Simulation summary

- chalcopyrite zinc tin antimonide: DFT (PBE) average volume per atom 32 Å³ per atom
- zinc-blende aluminum nitride: PET-OMat-S+D3(BJ) (machine-learned potential) average lattice thermal conductivity at 300 K 320.8 W/mK, κ_l,avg (300 K, no isotope scattering) 321.4 W/mK [measured: AlN (P63mc): thermal conductivity 2.5 W/(cm K) (single crystal, 300 K, grown by sublimation)]
- InB3N4 [No. 215]: DFT (PBEsol) effective mass of electrons 0.93 m0
- InAl2PAs2 [No. 119]: PBEsol+D3(BJ) calculated minimum direct band gap 1.261 eV